{"compound": "Cu2SbBr", "space_group": "P3m1", "system": "on the lattice of Cu2AsBr", "method": "PBE+D3(BJ)", "computed VBM–CBM gap [eV]": 0.00}
{"compound": "Sr2Y2Fe4O11", "space_group": "Cmmm, orthorhombic", "method": "PBE+U", "unit-cell edge length a [Å]": 7.893, "unit-cell edge length b [Å]": 15.45, "unit cell dimension c [Å]": 3.855}
{"compound": "Ge2Bi2SeTe4", "space_group": "Cm, monoclinic", "method": "DFT-r2SCAN", "remark": "without LO-TO splitting", "top zone-centre optical mode [cm^-1]": 172}
{"compound": "GeSi3O8", "space_group": "P3m1, trigonal", "method": "rigid-ion Morse (force field)", "volume per atom [Å3/atom]": 17.9}
{"compound": "Mg4HfSiO8", "space_group": "C2/m, monoclinic", "system": "at 16 GPa", "method": "GLLB-SC", "computed min. direct gap [eV]": 7.108}
{"compound": "zinkosite (zinc sulfate)", "system": "+1.6% uniaxial strain along [010], other dimensions held", "method": "HSE06@PBE", "computed min. direct gap [eV]": 6.186}
{"compound": "HfPtPd2Ge2", "space_group": "P2/m, monoclinic", "system": "+3.6% shear strain between [100] and [010]", "method": "DFT-PBE", "computed VBM–CBM gap [eV]": 0.00}
{"compound": "Li2NiAs2O7", "space_group": "Imma, orthorhombic", "method": "PBE+U", "net spin moment [μ_B/atom]": 0.00}
{"compound": "Pt2GeSi", "space_group": "P4/mmm, tetragonal", "method": "DFT (LDA)", "electronic DOS in a window of about ±0.2 eV centered on the Fermi energy [states/eV per atom]": 0.461, "⟨v_F⟩ [10⁵ m/s]": 7.260}
{"compound": "MoCl3", "system": "sheet, +3.6% biaxial strain in its plane", "method": "DFT-PBE", "computed VBM–CBM gap [eV]": 0.22}
{"compound": "InAl2PAs2", "space_group": "I-4m2, tetragonal", "system": "at 1 GPa", "method": "DFT-r2SCAN", "harmonic mean of the directional hole effective masses [m0]": 0.250}
{"compound": "L10 PdFe", "space_group": "P4/mmm, tetragonal", "observed": "a = 2.73, c = 3.73 Å (L1_0, small primitive tetragonal cell)", "method": "DFT-PBEsol", "theoretical density [g/cm³]": 10.23, "mean distance to the closest neighbouring atom [Å]": 2.645, "unit-cell edge length a [Å]": 2.662, "unit cell dimension c [Å]": 3.716, "mean bond length between the Pd site and its 12 nearest neighbours [Å]": 2.651}
{"compound": "SnPtSe4", "system": "nanosheet, +1% biaxial strain in its plane", "method": "DFT (LDA)", "IP [eV]": 5.71}
{"compound": "Sn2PbSeTe2", "space_group": "P21/m", "method": "DFT-PBE", "theoretical density [g/cm³]": 6.753, "mean distance to the closest neighbouring atom [Å]": 3.106, "unit-cell edge length a [Å]": 7.762, "unit-cell edge length b [Å]": 4.486, "unit cell dimension c [Å]": 11.00, "conventional unit cell angle β [degrees]": 90.01}
{"compound": "CaCO3 (calcium carbonate)", "space_group": "Pnma, orthorhombic", "system": "+0.8% biaxial strain in the (001) plane", "method": "r2SCAN+D3(BJ)", "remark": "doubtful", "harmonic mean of the directional hole effective masses [m0]": 2.801}
{"compound": "θ-Al2O3", "space_group": "C2/m", "system": "-1% uniaxial strain along [001]", "observed": "unstrained Al2O3 (sapphire, R-3c): band gap 9.0 eV", "method": "HSE06@PBE", "computed min. direct gap [eV]": 6.800}